A neutral magnesium interstitial in Ba2Mg3Al in R-3m, no. 166 (24-atom supercell, referenced to the pure elements) was studied in SCAN (remark: doubtful: it includes the strain energy of another functional's geometry), where its ΔEf equals 0.49 eV.